transition-state theory on rev-vdW-DF2//r2SCAN+rVV10 predicts that MoCl5 adsorbed on a full inhibitor layer of (3-aminopropyl)triethoxysilane (bound by APTES + H* → SiC7H18NO2* + C2H6O; 1.4 per nm²), less one molecule per cell, on amorphous SiO2 with 4.1 OH per nm² (1.45 nm² cell, gas at 10 Pa) (remark: not checked against measurements; one patch of a glass that a learned potential made; the slab has a lower form; with estimated vibrations) has a log10 of the equilibrium fractional coverage by the intact molecule at 400 °C, ignoring reactions of -4.4.
transition-state theory on r2SCAN+rVV10 gives MoO2Cl2 adsorbed on a full inhibitor layer of acetylacetone (enol) (bound by Hacac + NH2* → C5H7O2* + NH3; 3.4 per nm²) on amorphous Si3N4 with 4.3 NH2 and 4.3 NH per nm² (1.16 nm² cell, gas at 10 Pa) (remark: not checked against measurements; one patch of a glass that a learned potential made; the slab has a lower form; with estimated vibrations) a log10 of the equilibrium fractional coverage by the intact molecule at 400 °C, ignoring reactions of -6.6.